Calculated properties

r²SCAN+rVV10 gives a polar o-phase (Pca21) Hf0.5Zr0.5O2 (011) film with 8 layers of metal ions and vacuum on both sides (polar axis c, Hf and Zr in alternate planes, with 1 × (O²⁻ added on the positive face and O²⁻ taken off on the negative face) per 37 Å² cell) (remark: not checked against measurements; it may have no barrier to the lower form; only metastable) an average cation Bader charge in cation layer 1 (counted from the positive polar surface) of 2.57 e, an average cation Bader charge in cation layer 2 (counted from the positive polar surface) of 2.63 e, an average cation Bader charge in cation layer 3 (counted from the positive polar surface) of 2.67 e, an average cation Bader charge in cation layer 4 (counted from the positive polar surface) of 2.67 e, an average cation Bader charge in cation layer 5 (counted from the positive polar surface) of 2.67 e and an average cation Bader charge in cation layer 6 (counted from the positive polar surface) of 2.65 e.

r²SCAN+rVV10 predicts that a free-standing (001) film of 8 cation layers cut from polar orthorhombic (Pca21) ZrO2 (polar axis c, with 2 H2O taken up on each face and 1 × (H⁺ taken off on the positive face and H⁺ added on the negative face) per 27 Å² cell) (remark: not checked against measurements) has an average cation Bader charge in cation layer 1 (counted from the positive polar surface) of 2.69 e, an average cation Bader charge in cation layer 2 (counted from the positive polar surface) of 2.68 e, an average cation Bader charge in cation layer 3 (counted from the positive polar surface) of 2.68 e, an average cation Bader charge in cation layer 4 (counted from the positive polar surface) of 2.68 e, an average cation Bader charge in cation layer 5 (counted from the positive polar surface) of 2.68 e and an average cation Bader charge in cation layer 6 (counted from the positive polar surface) of 2.68 e.

r²SCAN+rVV10 gives free-standing HfO2(111) (cubic P-43m parent phase, thickness of 2 cation layers) (clean slab) (remark: not checked against measurements; the film left that phase as it relaxed, and what it became depends on the search) a layer-averaged cation Bader charge (cation layer 1 from the surface, mean of top and bottom) of 2.68 e.